Calculated properties

CoPt2O6 (P-31m)
functional: r2SCAN meta-GGA
density: 8.68 g/cm³
cohesive energy: 4.39 eV/atom

TiVClF5 (P1)
functional: r2SCAN+U
density: 3.38 g/cm³

KNa2CuO2 (I4mm)
functional: r2SCAN+rVV10
density: 3.03 g/cm³
energy above competing phases: 6 meV/atom
cohesive energy: 3.42 eV/atom

NpOsIr (Imma)
functional: DFT (PBE)
density: 19.11 g/cm³
energy above competing phases: 24 meV/atom
cohesive energy: 7.17 eV/atom
states at Fermi level: 2.41 per eV per atom